{"compound": "(101) surface of α-cristobalite SiO2 with 4.9 Q³ silanols/nm²", "system": "band of the Si-O stretch of OH bonded to Si (mixed with the motion of the slab's own bonds; the higher in wavenumber of 2 such; one mode per cell) at the reacting site before the step Al-O-H* + HfCl4 → Al-O-HfCl3* + HCl (earlier: AlMe3 monomer binds at O-H and loses Me as CH4, then H2O replaces the grafted group's Me with OH, releasing CH4 (twice)), in-plane cell area of 1.6 nm²", "method": "rev-vdW-DF2", "mean length of the stretching bonds [Å]": 1.628}